With r2SCAN, we obtain for Mg3MnTe4 in P-4m2 a site-averaged Mn spin moment (incl. induced contributions) of 4.9 Bohr magnetons. Calculations on La6PN4 in Cmcm with r2SCAN yield a logarithmic volume derivative of the magnetic moment of 5.82 and a B of 86.0 GPa.